Calculated properties

2-atom Ru cluster on bare Si0.5Ge0.5(100), with buckled dimers (p(2×2)), lowest-energy configuration found, surface reaction allowed by r²SCAN+rVV10 (remark: may include a change of the surface itself; an atom lies within the surface; it reacts with the surface, and a lower structure may well be missing) => shortest Ru-Ru distance in the cluster 2.92 Å, minimum distance to surface Si atoms 2.22 Å, net spin magnetization of the cluster by Hirshfeld partitioning 0.0 μB, metal–support adhesion energy of the whole cluster, with the free cluster held in its adsorbed shape (positive if bound) 9.66 eV
a 2-atom Ru cluster on Si(111), with one H on each top Si atom, lowest form found, including any reaction with the surface by r²SCAN+rVV10 (remark: it reacts with the surface, and a lower structure may well be missing) => shortest Ru-Ru distance in the cluster 2.73 Å, minimum distance to surface H atoms 1.72 Å, net spin magnetization of the cluster by Hirshfeld partitioning 0.0 μB, metal–support adhesion energy of the whole cluster, with the free cluster held in its adsorbed shape (positive if bound) 7.40 eV
Ru_3/α-cristobalite SiO2(101) with 4.9 single Si–OH groups per nm², energetically preferred 3D or upright adsorption geometry by r²SCAN+rVV10 (remark: may include a change of the surface itself) => shortest Ru-Ru distance in the cluster 2.33 Å, minimum distance to surface O atoms 2.39 Å, cluster net charge from Bader analysis 0.14 e, net spin magnetization of the cluster by Hirshfeld partitioning 7.8 μB, metal–support adhesion energy of the whole cluster, with the free cluster held in its adsorbed shape (positive if bound) 1.63 eV
Ru_3 on O-terminated TiN(111), O filling every site of the next N layer, most stable horizontal arrangement by r²SCAN+rVV10 (remark: its magnetic state differs between methods; an idealized termination) => shortest Ru-Ru distance in the cluster 2.39 Å, minimum distance to surface O atoms 2.11 Å, cluster net charge from Bader analysis 1.13 e, net spin magnetization of the cluster by Hirshfeld partitioning 8.1 μB, metal–support adhesion energy of the whole cluster, with the free cluster held in its adsorbed shape (positive if bound) 3.23 eV
2-atom Ru cluster on clean W2N(001) in the tetragonal β-Mo2N structure type, most stable horizontal arrangement by DFT-PBEsol (remark: the surface is metastable, as it has a lower form) => shortest Ru-Ru distance in the cluster 2.87 Å, minimum distance to surface N atoms 1.93 Å, cluster net charge from Bader analysis -0.76 e, net spin magnetization of the cluster by Hirshfeld partitioning 0.0 μB, metal–support adhesion energy of the whole cluster, with the free cluster held in its adsorbed shape (positive if bound) 10.73 eV
4-atom Ru cluster on the bare m-HfO2(-111) surface, most stable horizontal arrangement by r²SCAN+rVV10 => shortest Ru-Ru distance in the cluster 2.28 Å, minimum distance to surface O atoms 2.04 Å, cluster net charge from Bader analysis 0.26 e, net spin magnetization of the cluster by Hirshfeld partitioning 5.8 μB, metal–support adhesion energy of the whole cluster, with the free cluster held in its adsorbed shape (positive if bound) 5.89 eV
a 6-atom Ru cluster on Ru(0001), lowest flat-lying form by r²SCAN+rVV10 => shortest Ru-Ru distance in the cluster 2.56 Å, minimum distance to surface Ru atoms 2.48 Å, cluster net charge from Bader analysis -0.16 e, net spin magnetization of the cluster by Hirshfeld partitioning 3.3 μB, metal–support adhesion energy of the whole cluster, with the free cluster held in its adsorbed shape (positive if bound) 19.82 eV
Ru_5 cluster on clean Si-Co-Si-trilayer-terminated CoSi2(111), energetically preferred 3D or upright adsorption geometry by r²SCAN+rVV10 => shortest Ru-Ru distance in the cluster 2.37 Å, minimum distance to surface Si atoms 2.33 Å, cluster net charge from Bader analysis -1.36 e, net spin magnetization of the cluster by Hirshfeld partitioning 3.9 μB, metal–support adhesion energy of the whole cluster, with the free cluster held in its adsorbed shape (positive if bound) 15.59 eV
ZrN(100)-supported Ru_2 cluster (bare support), most stable horizontal arrangement by r²SCAN+rVV10 => shortest Ru-Ru distance in the cluster 2.78 Å, minimum distance to surface N atoms 1.94 Å, cluster net charge from Bader analysis -1.38 e, net spin magnetization of the cluster by Hirshfeld partitioning 0.4 μB, metal–support adhesion energy of the whole cluster, with the free cluster held in its adsorbed shape (positive if bound) 8.03 eV
Ru cluster with 5 atoms on a free-standing MoS2 single layer containing V_S at one in 16 top S sites, energetically preferred 3D or upright adsorption geometry by r²SCAN+rVV10 => shortest Ru-Ru distance in the cluster 2.23 Å, minimum distance to surface S atoms 2.32 Å, cluster net charge from Bader analysis 0.73 e, net spin magnetization of the cluster by Hirshfeld partitioning 2.1 μB, metal–support adhesion energy of the whole cluster, with the free cluster held in its adsorbed shape (positive if bound) 8.03 eV
a 3-atom Ru cluster on monolayer 1T-SnS2, lowest heaped or upright form by r²SCAN+rVV10 => shortest Ru-Ru distance in the cluster 2.34 Å, minimum distance to surface S atoms 2.17 Å, cluster net charge from Bader analysis 0.85 e, net spin magnetization of the cluster by Hirshfeld partitioning 2.1 μB, metal–support adhesion energy of the whole cluster, with the free cluster held in its adsorbed shape (positive if bound) 6.78 eV
a 4-atom Ru cluster on β-Si3N4(10-10) with 4.5 NH2 and 4.5 NH per nm², lowest flat-lying form by r²SCAN+rVV10 (remark: may include a change of the surface itself) => shortest Ru-Ru distance in the cluster 2.27 Å, minimum distance to surface N atoms 2.19 Å, cluster net charge from Bader analysis -0.06 e, net spin magnetization of the cluster by Hirshfeld partitioning 7.6 μB, metal–support adhesion energy of the whole cluster, with the free cluster held in its adsorbed shape (positive if bound) 3.45 eV
a 3-atom Ru cluster on monolayer MoSe2, lowest flat-lying form by r²SCAN+rVV10 => shortest Ru-Ru distance in the cluster 2.74 Å, minimum distance to surface Se atoms 2.26 Å, cluster net charge from Bader analysis 0.23 e, net spin magnetization of the cluster by Hirshfeld partitioning 0.0 μB, metal–support adhesion energy of the whole cluster, with the free cluster held in its adsorbed shape (positive if bound) 4.43 eV
a 3-atom Ru cluster on bare θ-TaN(0001), ending in Ta, lowest flat-lying form by DFT-PBEsol => shortest Ru-Ru distance in the cluster 2.86 Å, minimum distance to surface Ta atoms 2.49 Å, cluster net charge from Bader analysis -2.05 e, net spin magnetization of the cluster by Hirshfeld partitioning 0.0 μB, metal–support adhesion energy of the whole cluster, with the free cluster held in its adsorbed shape (positive if bound) 17.19 eV